{"formula": "transition state of the first step in aqueous-phase Si-Ge cleavage of the SiGe model compound Si(GeH₃)(OH)₂-GeH₃ by H2O", "case": "4 further explicit waters, in pure water, associative path; at this point: Si-O forms", "xc": "B3LYP-D4/C-PCM", "Si-Ge distance (bond to the leaving group) [Å]": 2.452, "magnitude of the imaginary frequency [cm-1]": 97, "Si-O distance (forming bond) [Å]": 2.253, "angle between the forming bond and the bond to the leaving group [degrees]": 178}
{"formula": "intermediate in the aqueous oxidation of the Si-Ge bond of Si(OH)3-GeH3 (a cluster model of SiGe) by H2O2 with NH3", "case": "3 further explicit waters, etchant at 1 mol/L, its parts already together, multistep oxidation; at this point: adduct", "xc": "B3LYP-D4/C-PCM", "Si-Ge distance (bond to the leaving group) [Å]": 2.428}